Relaxed structures from a DFT study of Ti on Si's site near the interface of SiO2 on Si(001) (model 3)

They can include metastable forms and reference structures, such as a clean host or a free molecule. Learned potentials proposed many of the starting structures, and made any amorphous part.

A periodic cell (H6O69Si132Ti), relaxed in r2SCAN:
208
Lattice="10.8886 0 0 0 10.8886 0 0.5359 0.1607 30.0152" pbc="T T T"
Si 3.692 9.594 0.191
O 8.333 2.703 0.257
Si 4.395 4.179 0.644
Si 1.604 7.171 0.552
Si 1.28 1.341 0.754
Si 9.484 3.75 0.818
Si 7.61 7.308 0.796
O 5.115 9.001 0.773
Si 9.18 9.125 0.756
Si 7.235 1.619 0.851
Si 2.816 5.495 1.823
Si 2.824 0.076 1.948
Si 8.435 5.484 2.001
Si 5.804 8.142 2.006
Si 0.112 8.249 1.999
Si 5.684 2.86 2.092
Si 8.316 10.864 2.113
Si 0.058 2.644 2.211
Si 4.25 6.814 3.241
Si 4.253 1.407 3.31
Si 1.522 4.132 3.315
Si 7.025 4.205 3.431
Si 9.771 6.809 3.411
Si 1.495 9.601 3.353
Si 9.645 1.285 3.54
Si 6.926 9.576 3.482
Si 2.892 8.191 4.639
Si 2.887 2.763 4.682
Si 5.587 5.52 4.724
Si 8.346 8.174 4.745
Si 5.56 0.067 4.766
Si 8.312 2.756 4.784
Si 0.211 5.453 4.763
Si 0.177 10.871 4.827
Si 1.532 1.407 6.094
Si 6.935 1.411 6.128
Si 4.243 4.121 6.071
Si 9.71 4.097 6.112
Si 1.567 6.843 6.078
Si 6.956 6.849 6.108
Si 4.206 9.548 6.073
Si 9.683 9.518 6.144
Si 8.321 5.457 7.444
Si 2.863 10.911 7.447
Si 0.165 2.736 7.477
Si 5.584 2.772 7.464
Si 2.897 5.475 7.456
Si 0.175 8.161 7.459
Si 5.584 8.213 7.453
Si 8.311 10.915 7.465
Si 4.221 1.395 8.794
Si 9.676 1.377 8.84
Si 1.532 4.101 8.814
Si 6.967 4.109 8.825
Si 4.248 6.838 8.834
Si 9.694 6.801 8.804
Si 1.506 9.546 8.816
Si 6.936 9.569 8.824
Si 8.308 8.165 10.129
Si 5.564 0.06 10.165
Si 2.889 2.742 10.18
Si 8.309 2.743 10.203
Si 11.046 5.436 10.165
Si 5.617 5.469 10.186
Si 2.865 8.198 10.187
Si 11.037 10.889 10.188
Si 1.533 1.367 11.528
Si 4.263 4.101 11.547
Si 1.518 6.783 11.524
Si 6.982 6.824 11.543
Si 9.642 9.507 11.502
Si 4.211 9.6 11.534
Si 6.894 1.409 11.557
Si 9.695 4.098 11.556
Si 10.973 8.093 12.836
Si 5.594 8.228 12.823
Si 8.228 10.85 12.817
Si 11.07 2.714 12.874
Si 2.919 5.457 12.9
Si 8.337 5.459 12.93
Si 5.576 2.782 12.995
Si 2.863 10.933 12.957
Si 9.607 1.318 14.082
Si 1.442 9.44 14.134
Si 1.575 4.059 14.239
Si 4.289 6.898 14.211
Si 9.677 6.796 14.338
Si 6.902 9.527 14.261
Si 4.212 1.417 14.391
Si 6.981 4.162 14.352
Si 10.891 10.749 15.394
Si 8.385 2.679 15.548
Si 2.821 8.179 15.529
Si 11.111 5.392 15.6
Si 8.272 8.192 15.648
Si 5.766 5.756 15.654
Si 5.592 10.903 15.676
Si 3.049 2.97 15.776
O 1.077 0.881 16.101
Si 10.121 3.648 16.794
Si 7.27 1.143 16.931
Si 4.219 4.629 16.875
Si 1.796 6.565 16.899
Si 4.013 9.636 16.892
Si 9.411 9.754 16.916
Si 0.822 1.999 17.247
O 2.338 2.599 17.268
Si 6.917 7.122 17.25
O 3.019 5.613 17.436
O 8.353 10.903 17.446
H 3.11 10.568 17.624
O 6.733 1.972 18.231
O 5.009 4.003 18.152
H 9.732 4.022 18.166
O 1.073 7.205 18.211
O 9.989 8.988 18.249
Si 5.383 8.526 18.378
O 11.165 1.189 18.542
Si 6.3 3.384 18.888
O 7.554 4.423 18.893
O 9.553 6.42 18.942
Si 10.61 7.66 18.957
Si 7.978 5.992 19.111
O 6.001 9.793 19.249
O 4.753 7.498 19.506
Si 10.884 1.204 20.131
O 5.826 3.095 20.391
O 9.297 1.14 20.512
O 11.026 8.089 20.46
O 4.648 0.755 20.746
O 0.628 2.576 20.666
O 7.696 6.274 20.699
Si 5.638 10.369 20.727
O 0.673 10.743 20.739
O 3.224 2.925 20.972
Si 4.54 7.631 21.112
Si 4.685 2.308 21.216
O 1.557 4.927 21.402
Si 10.918 9.405 21.394
O 7.012 10.857 21.401
O 3.016 7.218 21.456
O 4.898 9.162 21.53
Si 8.575 0.211 21.642
Si 1.757 3.306 21.552
O 9.336 9.672 21.652
O 5.487 6.628 21.945
Si 6.976 6.044 22.138
Si 2.318 6.033 22.306
O 6.942 4.489 22.609
O 5.146 2.485 22.762
O 0.784 9.141 22.79
O 1.514 2.761 23.049
O 8.734 0.91 23.084
O 3.459 5.192 23.092
O 7.685 6.884 23.323
O 1.365 6.669 23.437
Si 6.155 3.452 23.587
H 1.97 3.156 23.8
Si 0.643 8.02 23.942
O 9.997 7.659 24.176
O 7.149 2.503 24.434
Si 8.042 1.157 24.516
Si 3.872 5.057 24.639
Si 8.57 7.133 24.648
O 5.31 4.331 24.658
O 7.148 10.746 24.938
O 2.711 4.113 25.277
O 3.919 6.502 25.342
O 1.26 8.581 25.311
O 8.725 5.745 25.484
O 5.398 8.702 25.489
O 9.235 1.408 25.574
O 7.939 8.282 25.6
H 2.706 10.631 25.698
Si 6.82 9.426 25.83
O 0.642 2.728 26.123
Si 4.476 7.654 26.33
Si 2.087 9.482 26.367
Si 1.895 3.632 26.586
Si 10.073 2.241 26.666
O 9.261 3.599 27.035
Si 8.868 5.175 26.993
O 3.251 8.502 26.968
O 5.071 4.258 27.411
O 1.457 4.941 27.415
O 6.72 9.891 27.387
O 2.889 2.741 27.487
O 5.321 6.908 27.503
O 1.103 10.03 27.531
O 5.135 1.527 27.662
O 7.457 5.354 27.738
O 10.004 6.049 27.779
O 10.32 1.217 27.902
Si 4.395 2.917 28.036
Si 5.898 5.505 28.07
Si 11.36 5.565 28.533
Ti 5.909 11.037 28.527
Si 11.039 10.813 28.58
O 9.958 9.766 29.197
O 1.27 6.747 29.29
H 7.73 7.242 29.409
O 7.034 0.966 29.649
O 4.413 3.153 29.638
O 10.934 4.4 29.567
O 5.711 5.425 29.684
H 2.35 2.481 29.827
O 0.992 0.4 29.869
O 3.192 8.47 30.012

A periodic cell (H6O69Si132Ti), relaxed in r2SCAN:
208
Lattice="10.8886 0 0 0 10.8886 0 0.5359 0.1607 30.0152" pbc="T T T"
O 2.752 8.181 0.198
O 8.353 2.79 0.307
Si 4.392 4.173 0.627
Si 1.587 7.104 0.635
Si 1.3 1.319 0.748
Si 3.864 9.302 0.673
Si 7.278 1.668 0.844
Si 7.45 7.418 0.773
Si 9.132 9.151 0.758
Si 9.486 3.843 0.866
Si 2.789 5.429 1.86
Si 2.814 0.052 2.013
Si 8.339 5.574 1.987
Si 0.063 8.247 2.005
Si 5.564 8.231 1.951
Si 5.662 2.847 2.078
Si 8.292 10.889 2.121
Si 0.057 2.647 2.209
Si 4.227 1.424 3.34
Si 4.205 6.785 3.271
Si 1.493 4.11 3.356
Si 6.989 4.217 3.418
Si 9.703 6.835 3.417
Si 1.441 9.594 3.383
Si 6.829 9.595 3.419
Si 9.628 1.301 3.543
Si 2.86 2.765 4.719
Si 5.552 5.507 4.739
Si 2.847 8.178 4.655
Si 8.265 8.206 4.717
Si 5.529 0.076 4.777
Si 8.287 2.774 4.776
Si 0.16 5.464 4.758
Si 0.136 10.879 4.845
Si 1.503 1.404 6.112
Si 6.913 1.423 6.125
Si 4.214 4.123 6.094
Si 9.678 4.106 6.117
Si 1.519 6.841 6.087
Si 6.92 6.858 6.103
Si 4.171 9.549 6.074
Si 9.622 9.527 6.134
Si 8.292 5.472 7.441
Si 8.281 0.041 7.471
Si 0.138 2.745 7.481
Si 5.562 2.775 7.472
Si 2.862 5.483 7.463
Si 5.553 8.219 7.453
Si 11.015 8.172 7.452
Si 2.836 10.91 7.456
Si 4.199 1.397 8.797
Si 9.652 1.387 8.843
Si 1.506 4.106 8.82
Si 6.944 4.12 8.824
Si 4.219 6.846 8.835
Si 9.664 6.809 8.806
Si 1.47 9.549 8.813
Si 6.907 9.577 8.824
Si 8.285 8.176 10.13
Si 5.543 0.067 10.168
Si 2.87 2.749 10.181
Si 8.289 2.757 10.201
Si 11.023 5.446 10.166
Si 5.594 5.479 10.183
Si 2.837 8.208 10.183
Si 11.015 10.899 10.189
Si 1.515 1.374 11.528
Si 4.246 4.109 11.545
Si 1.5 6.792 11.521
Si 6.963 6.833 11.541
Si 9.623 9.515 11.501
Si 4.188 9.608 11.53
Si 6.879 1.42 11.552
Si 9.677 4.107 11.555
Si 10.96 8.103 12.834
Si 5.578 8.239 12.818
Si 8.215 10.864 12.814
Si 11.056 2.726 12.871
Si 2.905 5.47 12.895
Si 8.322 5.47 12.928
Si 5.567 2.794 12.99
Si 2.849 10.942 12.954
Si 9.597 1.329 14.08
Si 1.432 9.447 14.13
Si 1.563 4.072 14.232
Si 4.278 6.908 14.206
Si 9.67 6.803 14.334
Si 6.89 9.538 14.253
Si 4.207 1.427 14.379
Si 6.974 4.173 14.351
Si 10.89 10.764 15.387
Si 8.382 2.691 15.548
Si 2.817 8.192 15.526
Si 11.104 5.402 15.601
Si 5.764 5.774 15.646
Si 8.273 8.211 15.634
Si 5.585 10.915 15.669
Si 3.056 2.991 15.75
O 1.086 0.895 16.08
Si 10.126 3.649 16.795
Si 7.266 1.152 16.924
Si 4.219 4.645 16.864
Si 1.795 6.578 16.895
Si 4.012 9.648 16.89
Si 9.412 9.769 16.909
Si 0.845 2.01 17.232
O 2.357 2.615 17.245
Si 6.923 7.138 17.233
O 3.016 5.622 17.43
O 8.352 10.915 17.437
H 3.11 10.577 17.627
O 5.004 4.007 18.139
O 6.725 1.974 18.225
H 9.748 4.014 18.173
O 1.081 7.224 18.208
O 9.99 9.001 18.24
Si 5.399 8.545 18.366
O 0.347 1.199 18.54
O 7.557 4.431 18.849
Si 6.301 3.395 18.871
O 9.562 6.429 18.915
Si 10.613 7.674 18.949
Si 7.987 5.997 19.08
O 6.027 9.81 19.232
O 4.78 7.516 19.496
Si 10.927 1.212 20.122
O 9.329 1.139 20.44
O 5.841 3.121 20.381
O 11.021 8.101 20.454
O 4.674 0.773 20.722
O 0.651 2.582 20.69
O 7.71 6.262 20.669
Si 5.67 10.392 20.709
O 0.701 10.749 20.742
O 3.246 2.934 20.969
Si 4.575 7.654 21.103
Si 4.709 2.32 21.207
O 1.601 4.939 21.429
O 3.054 7.232 21.446
Si 10.932 9.415 21.395
O 7.043 10.893 21.378
O 4.932 9.187 21.517
Si 8.609 0.25 21.6
Si 1.788 3.316 21.567
O 9.355 9.702 21.656
O 5.528 6.662 21.938
Si 7.003 6.042 22.113
Si 2.379 6.047 22.316
O 6.945 4.491 22.588
O 5.172 2.481 22.753
O 0.798 9.138 22.787
O 8.809 1.015 23.003
O 1.567 2.775 23.069
O 3.534 5.226 23.099
O 7.748 6.859 23.287
O 1.452 6.691 23.462
Si 6.178 3.453 23.578
H 2.012 3.2 23.81
Si 0.688 8.022 23.947
O 10.058 7.597 24.169
Si 8.115 1.192 24.444
O 7.193 2.519 24.412
Si 8.615 7.104 24.621
O 5.341 4.312 24.669
Si 3.938 5.104 24.653
O 7.243 10.739 24.766
O 2.732 4.214 25.291
O 4.069 6.557 25.337
O 1.278 8.61 25.314
O 9.293 1.43 25.526
O 8.727 5.733 25.491
O 7.984 8.277 25.532
O 5.46 8.824 25.582
Si 6.942 9.486 25.76
H 2.724 10.648 25.754
O 0.685 2.761 26.126
Si 4.553 7.716 26.362
Si 2.107 9.481 26.395
Si 10.113 2.25 26.644
Si 1.948 3.654 26.589
O 9.286 3.595 27.037
Si 8.896 5.172 27.002
O 3.271 8.492 26.975
O 7.058 10.078 27.262
O 2.976 2.73 27.419
O 5.069 4.371 27.399
O 1.52 4.922 27.484
O 5.408 6.991 27.543
O 5.328 1.668 27.555
O 1.109 9.996 27.563
O 7.498 5.359 27.779
O 10.053 6.045 27.761
O 10.352 1.213 27.871
Si 4.474 2.969 27.973
Si 5.937 5.564 28.095
Ti 6.148 0.272 28.388
Si 11.397 5.584 28.551
Si 11.036 10.806 28.58
O 9.934 9.784 29.201
O 1.302 6.778 29.3
O 4.973 10.17 29.328
H 7.714 7.318 29.355
O 7.257 1.061 29.531
O 4.452 3.163 29.585
O 10.954 4.461 29.621
O 5.717 5.451 29.707
H 2.409 2.439 29.82
O 0.976 0.401 29.877

A periodic cell (H6O69Si132Ti), relaxed in HSE06:
208
Lattice="10.8886 0 0 0 10.8886 0 0.5359 0.1607 30.0152" pbc="T T T"
O 2.763 8.165 0.236
O 8.348 2.778 0.345
Si 4.398 4.17 0.645
Si 1.599 7.087 0.664
Si 3.874 9.283 0.709
Si 1.302 1.296 0.762
Si 7.46 7.407 0.817
Si 9.142 9.141 0.789
Si 7.28 1.65 0.872
Si 9.481 3.829 0.899
Si 2.804 5.422 1.891
Si 2.809 0.03 2.036
Si 8.339 5.559 2.023
Si 0.068 8.228 2.027
Si 5.571 8.216 1.987
Si 5.659 2.83 2.095
Si 8.297 10.875 2.149
Si 0.063 2.629 2.225
Si 4.212 6.772 3.301
Si 4.224 1.408 3.357
Si 1.499 4.095 3.371
Si 6.984 4.199 3.438
Si 9.708 6.82 3.44
Si 1.442 9.574 3.406
Si 6.834 9.583 3.443
Si 9.635 1.287 3.563
Si 2.861 2.749 4.734
Si 2.849 8.163 4.675
Si 8.268 8.192 4.733
Si 5.529 0.064 4.791
Si 8.288 2.759 4.788
Si 0.166 5.447 4.771
Si 5.554 5.491 4.76
Si 0.138 10.863 4.862
Si 1.504 1.39 6.124
Si 6.914 1.409 6.135
Si 4.213 4.107 6.107
Si 9.679 4.092 6.125
Si 1.521 6.825 6.1
Si 6.922 6.844 6.116
Si 4.173 9.536 6.086
Si 9.622 9.512 6.147
Si 8.295 5.457 7.447
Si 0.136 2.73 7.487
Si 5.563 2.76 7.478
Si 2.863 5.467 7.472
Si 5.553 8.205 7.46
Si 11.015 8.156 7.457
Si 2.837 10.896 7.464
Si 8.28 10.915 7.477
Si 4.199 1.384 8.8
Si 9.65 1.373 8.845
Si 1.504 4.091 8.823
Si 6.944 4.106 8.825
Si 4.218 6.833 8.838
Si 9.665 6.795 8.809
Si 1.469 9.534 8.814
Si 6.907 9.564 8.827
Si 8.284 8.162 10.126
Si 5.543 0.053 10.167
Si 2.869 2.735 10.178
Si 8.286 2.741 10.2
Si 11.022 5.434 10.164
Si 5.594 5.465 10.179
Si 2.834 8.194 10.182
Si 11.013 10.885 10.184
Si 1.514 1.359 11.518
Si 6.876 1.406 11.55
Si 4.244 4.096 11.536
Si 9.673 4.096 11.546
Si 1.497 6.779 11.519
Si 6.96 6.821 11.532
Si 9.622 9.502 11.494
Si 4.184 9.595 11.522
Si 10.957 8.093 12.826
Si 5.572 8.225 12.804
Si 8.213 10.847 12.805
Si 11.053 2.713 12.852
Si 2.905 5.457 12.883
Si 8.317 5.458 12.913
Si 2.845 10.929 12.943
Si 5.561 2.78 12.981
Si 9.598 1.318 14.06
Si 1.43 9.439 14.121
Si 1.558 4.058 14.209
Si 4.275 6.896 14.193
Si 6.881 9.523 14.237
Si 6.966 4.164 14.333
Si 9.659 6.793 14.316
Si 4.2 1.412 14.366
Si 10.879 10.752 15.372
Si 8.376 2.679 15.516
Si 2.816 8.179 15.511
Si 11.101 5.391 15.567
Si 5.757 5.762 15.632
Si 8.251 8.188 15.617
Si 3.041 2.976 15.73
Si 5.579 10.899 15.65
O 1.062 0.866 16.099
Si 10.116 3.644 16.755
Si 4.208 4.629 16.839
Si 7.261 1.144 16.894
Si 1.787 6.561 16.868
Si 4.013 9.631 16.877
Si 9.391 9.75 16.874
Si 0.828 2.009 17.22
O 2.339 2.606 17.218
Si 6.909 7.122 17.228
O 3.006 5.607 17.399
O 8.342 10.904 17.4
H 3.11 10.563 17.605
O 5.001 3.995 18.108
H 9.724 4.028 18.122
O 6.721 1.974 18.188
O 1.061 7.202 18.173
O 9.98 8.98 18.194
Si 5.393 8.533 18.366
O 11.214 1.245 18.55
Si 6.292 3.384 18.846
O 7.546 4.42 18.835
O 9.548 6.425 18.909
Si 10.602 7.666 18.918
Si 7.979 5.981 19.073
O 6.013 9.802 19.226
O 4.788 7.51 19.505
Si 10.917 1.23 20.13
O 5.824 3.106 20.351
O 11.021 8.114 20.411
O 9.323 1.157 20.462
O 4.666 0.765 20.713
O 0.645 2.587 20.718
O 7.706 6.236 20.662
Si 5.663 10.387 20.701
O 0.689 10.757 20.723
O 3.239 2.927 20.974
Si 4.588 7.653 21.11
Si 4.702 2.312 21.193
Si 10.922 9.418 21.36
O 7.038 10.889 21.36
O 1.606 4.934 21.456
O 3.072 7.218 21.452
O 4.928 9.189 21.515
Si 8.6 0.242 21.597
Si 1.789 3.312 21.585
O 9.345 9.696 21.616
O 5.556 6.687 21.956
Si 7.02 6.037 22.116
Si 2.384 6.051 22.33
O 6.928 4.492 22.595
O 5.176 2.472 22.732
O 0.777 9.137 22.754
O 8.796 0.969 23.018
O 1.582 2.766 23.085
O 3.532 5.235 23.122
O 7.806 6.833 23.278
O 1.452 6.712 23.458
Si 6.168 3.44 23.571
H 2.005 3.205 23.827
Si 0.696 8.049 23.939
O 10.078 7.626 24.221
O 7.189 2.506 24.395
Si 8.106 1.18 24.453
Si 8.633 7.106 24.631
O 5.321 4.274 24.671
Si 3.934 5.089 24.67
O 7.228 10.741 24.805
O 2.717 4.216 25.308
O 1.323 8.671 25.271
O 4.087 6.533 25.359
O 9.288 1.439 25.523
O 8.75 5.745 25.511
O 7.963 8.273 25.52
O 5.45 8.813 25.617
Si 6.93 9.478 25.783
H 2.773 10.667 25.838
O 0.694 2.741 26.152
Si 4.55 7.694 26.387
Si 2.122 9.485 26.412
Si 10.113 2.239 26.65
Si 1.955 3.637 26.609
O 9.297 3.591 27.041
Si 8.915 5.17 27.015
O 3.257 8.459 26.986
O 7.045 10.062 27.287
O 3.002 2.719 27.417
O 5.115 4.335 27.418
O 1.527 4.886 27.526
O 5.33 1.637 27.622
O 5.402 6.963 27.564
O 1.093 9.969 27.566
O 7.518 5.367 27.792
O 10.076 6.029 27.778
O 10.338 1.184 27.863
Si 4.487 2.954 27.999
Si 5.956 5.545 28.112
Ti 6.159 0.246 28.429
Si 0.518 5.562 28.583
Si 11.031 10.789 28.585
O 9.94 9.773 29.232
O 1.322 6.746 29.334
H 7.726 7.303 29.402
O 5.001 10.149 29.373
O 7.264 1.037 29.561
O 4.428 3.177 29.603
O 10.942 4.458 29.657
O 5.737 5.431 29.722
H 2.437 2.413 29.85
O 0.979 0.401 29.868

A periodic cell (H6O69Si132Ti, charge -1, net moment 1 μB), relaxed in HSE06:
208
Lattice="10.8886 0 0 0 10.8886 0 0.5359 0.1607 30.0152" pbc="T T T"
O 2.761 8.164 0.243
O 8.345 2.775 0.355
Si 4.403 4.167 0.666
Si 1.601 7.086 0.689
Si 3.871 9.28 0.733
Si 1.306 1.303 0.786
Si 7.464 7.409 0.845
Si 9.144 9.142 0.817
Si 7.28 1.65 0.903
Si 9.476 3.824 0.923
Si 2.806 5.419 1.909
Si 8.342 5.557 2.046
Si 5.57 8.216 2.008
Si 2.807 0.029 2.056
Si 5.659 2.831 2.119
Si 0.069 8.226 2.05
Si 0.057 2.621 2.246
Si 8.296 10.873 2.175
Si 4.212 6.771 3.321
Si 4.222 1.407 3.378
Si 1.499 4.088 3.386
Si 1.442 9.572 3.429
Si 6.985 4.202 3.462
Si 9.709 6.818 3.464
Si 6.831 9.582 3.467
Si 9.63 1.285 3.591
Si 2.86 2.747 4.747
Si 2.85 8.16 4.686
Si 8.267 8.191 4.743
Si 5.526 0.065 4.806
Si 8.285 2.761 4.802
Si 0.169 5.441 4.783
Si 5.553 5.493 4.776
Si 0.137 10.859 4.879
Si 1.504 1.388 6.137
Si 6.913 1.41 6.147
Si 4.211 4.107 6.119
Si 9.68 4.088 6.137
Si 1.523 6.821 6.109
Si 6.923 6.846 6.13
Si 4.17 9.533 6.098
Si 9.619 9.508 6.16
Si 8.296 5.455 7.446
Si 0.135 2.728 7.488
Si 5.561 2.761 7.478
Si 2.863 5.466 7.474
Si 5.552 8.207 7.462
Si 11.015 8.151 7.454
Si 2.837 10.893 7.464
Si 8.278 10.915 7.475
Si 4.198 1.383 8.797
Si 9.647 1.372 8.844
Si 1.504 4.09 8.822
Si 6.946 4.104 8.822
Si 4.217 6.834 8.837
Si 9.665 6.793 8.807
Si 1.467 9.53 8.809
Si 6.906 9.565 8.827
Si 8.284 8.162 10.11
Si 5.54 0.055 10.155
Si 2.868 2.734 10.164
Si 8.285 2.741 10.187
Si 11.021 5.432 10.151
Si 5.595 5.464 10.165
Si 2.832 8.194 10.169
Si 11.01 10.881 10.17
Si 1.512 1.357 11.501
Si 6.874 1.408 11.538
Si 4.245 4.094 11.52
Si 9.672 4.094 11.531
Si 1.497 6.778 11.505
Si 6.96 6.821 11.516
Si 9.621 9.499 11.48
Si 4.18 9.597 11.507
Si 11.053 2.712 12.829
Si 10.956 8.093 12.805
Si 5.57 8.226 12.78
Si 8.213 10.846 12.783
Si 2.906 5.455 12.861
Si 8.316 5.457 12.891
Si 2.843 10.929 12.923
Si 5.557 2.78 12.962
Si 9.6 1.316 14.039
Si 1.428 9.44 14.102
Si 1.559 4.056 14.185
Si 4.274 6.897 14.17
Si 6.878 9.523 14.214
Si 4.196 1.412 14.347
Si 6.965 4.163 14.311
Si 9.658 6.793 14.294
Si 10.875 10.749 15.352
Si 8.373 2.677 15.49
Si 11.101 5.392 15.54
Si 2.815 8.179 15.49
Si 5.754 5.76 15.609
Si 8.245 8.185 15.595
Si 5.578 10.899 15.63
Si 3.037 2.976 15.709
O 1.052 0.85 16.109
Si 10.11 3.647 16.728
Si 4.205 4.629 16.817
Si 1.785 6.56 16.844
Si 9.383 9.748 16.849
Si 7.26 1.144 16.871
Si 4.016 9.627 16.859
Si 0.82 2.014 17.204
O 2.333 2.607 17.201
Si 6.905 7.119 17.209
O 3.005 5.607 17.385
O 8.339 10.903 17.387
H 3.116 10.554 17.599
O 4.997 3.997 18.093
H 9.721 4.032 18.097
O 6.722 1.974 18.172
O 1.057 7.197 18.155
O 9.976 8.981 18.176
Si 5.393 8.53 18.351
O 11.212 1.274 18.554
Si 6.289 3.384 18.826
O 7.543 4.42 18.832
O 9.545 6.426 18.904
Si 10.599 7.667 18.894
Si 7.974 5.984 19.059
O 6.013 9.797 19.221
O 4.79 7.511 19.503
Si 10.912 1.241 20.128
O 5.82 3.106 20.334
O 11.022 8.117 20.39
O 9.319 1.166 20.467
O 4.662 0.764 20.705
O 0.64 2.587 20.741
O 7.706 6.235 20.655
Si 5.661 10.387 20.69
O 0.682 10.761 20.712
O 3.238 2.925 20.975
Si 4.593 7.655 21.106
Si 4.704 2.312 21.18
Si 10.916 9.417 21.34
O 7.033 10.894 21.356
O 1.609 4.935 21.466
O 3.078 7.218 21.456
O 4.927 9.192 21.512
Si 8.597 0.24 21.592
Si 1.793 3.313 21.595
O 9.338 9.693 21.597
O 5.562 6.694 21.959
Si 7.025 6.04 22.11
Si 2.386 6.055 22.335
O 6.926 4.494 22.592
O 5.181 2.471 22.72
O 0.768 9.138 22.737
O 8.795 0.95 23.022
O 1.597 2.771 23.098
O 3.53 5.241 23.134
O 7.821 6.827 23.274
O 1.446 6.721 23.455
Si 6.168 3.438 23.565
H 2.014 3.216 23.841
Si 0.696 8.062 23.933
O 10.078 7.645 24.232
O 7.19 2.502 24.385
Si 8.107 1.176 24.457
Si 8.636 7.108 24.634
O 5.319 4.264 24.669
Si 3.937 5.089 24.681
O 7.227 10.742 24.82
O 2.718 4.223 25.322
O 1.337 8.696 25.251
O 4.102 6.533 25.364
O 9.294 1.447 25.518
O 8.762 5.749 25.514
O 7.951 8.269 25.52
O 5.444 8.821 25.641
Si 6.928 9.481 25.804
H 2.789 10.67 25.868
O 0.698 2.741 26.164
Si 4.55 7.692 26.403
Si 2.121 9.486 26.421
Si 1.959 3.636 26.627
Si 10.115 2.239 26.657
O 9.296 3.592 27.038
Si 8.921 5.174 27.022
O 3.244 8.444 26.99
O 7.055 10.061 27.303
O 3.013 2.717 27.422
O 5.126 4.332 27.423
O 1.53 4.88 27.547
O 5.338 1.633 27.635
O 5.399 6.959 27.578
O 1.076 9.961 27.56
O 7.521 5.375 27.788
O 10.086 6.027 27.781
O 10.331 1.177 27.862
Si 4.498 2.951 28.013
Si 5.961 5.541 28.127
Ti 6.163 0.242 28.457
Si 0.519 5.558 28.607
Si 11.034 10.791 28.597
O 9.949 9.782 29.258
O 1.323 6.741 29.353
H 7.729 7.303 29.428
O 5 10.144 29.388
O 7.259 1.036 29.587
O 4.438 3.179 29.612
O 10.929 4.452 29.668
O 5.746 5.423 29.732
O 1.011 0.421 29.846
H 2.446 2.438 29.895
